{"formula": "glassy InGaZnO4", "case": "O atom (neighbours Ga at 1.95 Å (which has 4 O), Zn at 2.11 Å (4 O), Zn at 2.17 Å (5 O), In at 2.20 Å (5 O); 2.24 Å from the defect) at an O vacancy (charge +2; the missing O was bonded to 1 In, 1 Ga and 2 Zn; nearest metals Zn at 1.9 Å, Ga at 2.4 Å, Zn at 2.5 Å, In at 2.6 Å and Ga at 3.4 Å)", "xc": "LAK ΔSCF on r2SCAN geometries", "remark": "not checked against measurements; a learned potential made the glass; includes a lasting rearrangement of the glass; without the cell's charged background, about 0.2 eV higher per unit of positive charge", "oxygen 1s core-level binding energy minus its mean value in the film without defects [eV]": 0.67}